DFT results

Compound & Space group & System & Functional & Remark & Result \\
\hline
bare α-Al2O3(0001) & - & S atom (bonded to O and Al of the surface) of adsorbed atomic S, coverage 0.73 per nm² & r2SCAN on r2SCAN+rVV10 geometries & - & Q_Bader of S (ground state) -0.30 e \\
amorphous indium gallium zinc oxide with an atomic ratio of In:Ga:Zn = 10:1:1 & - & O atom (bonded to 3 In and 1 Zn; 2.88 Å from the defect) at interstitial H (charge -1; as H on metal; nearest metals In at 1.7 Å, Zn at 2.2 Å, Ga at 3.0 Å, In at 3.1 Å and In at 3.5 Å) & DFT-r2SCAN & such values missed their lab check; a learned potential made the glass; usually not the lowest form at this charge; includes a lasting rearrangement of the glass & ¹⁷O quadrupolar coupling constant C_Q 2.45 MHz; asymmetry parameter η of the electric field gradient tensor 0.46 \\
monoclinic ordered In0.125Al0.875N & Cm, monoclinic & cerium atom occupying an indium lattice site (CeIn), an ordered alloy & DFT-HSE06 & - & d_min(Ce–N), q = +1 2.13 Å; displacement of Ce from the lattice site in charge state +1 0.05 Å; d_min(Ce–N), q = 0 2.21 Å; displacement of Ce from the lattice site in charge state 0 0.02 Å \\
amorphous indium gallium zinc oxide with an atomic ratio of In:Ga:Zn = 3:1:2 & - & hydroxyl's H at an O vacancy holding two H (charge +2) & DFT-r2SCAN & such values missed their lab check, which had only other elements; a learned potential made the glass; some sites include a lasting rearrangement of the glass & ²H C_Q magnitude (mean of 7 sites) 0.234 MHz; minimum magnitude of the ²H quadrupolar coupling constant C_Q over 7 sites 0.140 MHz; highest absolute value of C_Q(²H) across 7 sites 0.303 MHz; 1σ scatter of absolute ²H C_Q values over 7 sites 0.062 MHz \\
the gas-phase protolysis SiH2(N(CH3)2)(OCH3) + CH3OH → SiH(N(CH3)2)(OCH3)2 + H2 & - & - & transition-state theory with Eckart tunneling on ωB97M-V//ωB97X-D3(BJ) & this method missed its lab check on rates & log10 of the fraction of collisions leading to reaction at 100 °C (high-pressure limit) -19.7; log10 of the fraction of collisions leading to reaction at 200 °C (high-pressure limit) -16.9; log10 of the fraction of collisions leading to reaction at 300 °C (high-pressure limit) -15.0; log10 of the fraction of collisions leading to reaction at 400 °C (high-pressure limit) -13.6 \\
layered hexagonal (held flat) ZnO with Ca on 8.33% of the cation sites & - & clamped to the wurtzite phase's (0001) plane at +3% biaxial strain, one quasi-random Zn44Ca4O48 cell & HSE06 on r2SCAN+rVV10 geometries & not checked against measurements & energy above the wurtzite film 128.6 meV per formula unit \\
H-passivated Ge(110) (one H per top Ge atom) in which 6.6 H/nm² have been swapped for Cl & - & 1.36 nm² cell & r2SCAN+rVV10 & - & initial mean Bader charge of surface Ge later bonded to 1 added Cl 0.31 e; mean atoms-in-molecules (AIM) Bader charge after the modification for surface Ge having 1 added Cl in its coordination shell 0.49 e; pre-modification average Ge–Ge back-bond distance (bonds that remain unbroken) at surface Ge sites that bind 1 added Cl 2.433 Å; ⟨d(Ge–Ge)⟩ of the intact back bonds after modification for surface Ge bonded to 1 of the added Cl atoms 2.425 Å \\
amorphous In-Zn mixed oxide with a molar In-to-Zn ratio of 5:1 & - & In atom (bonded to 6 O; 2.73 Å from the defect) at interstitial H (charge +1; as a hydroxyl; nearest metals Zn at 2.5 Å, In at 2.6 Å, In at 2.7 Å, In at 2.9 Å and In at 3.1 Å) & DFT-r2SCAN & such values missed their lab check, which had only other elements; a learned potential made the glass & nuclear quadrupole interaction constant C_Q(¹¹⁵In) 352 MHz; asymmetry parameter η of the electric field gradient tensor 0.87 \\